| compound | system | theory | remark | electron affinity [eV] |
|---|---|---|---|---|
| SeTeW | freestanding sheet | rev-vdW-DF2 | doubtful | 3.99 |
| GeTe | sheet | WC | - | 3.49 |
| OS2Sb2 | freestanding sheet | r2SCAN | - | 3.34 |
| NiClI | sheet, +1% biaxial strain in its plane | PBEsol | doubtful | 5.88 |
| Bi2InSbTe6 | freestanding sheet | PBEsol | doubtful | 4.95 |
| GeS | freestanding sheet | HSE06@PBE | - | 3.09 |
| GeSe | sheet, +1.5% biaxial strain in its plane | RPBE | - | 3.26 |
| HfS2Se2Zr | freestanding sheet | HSE03 | - | 5.04 |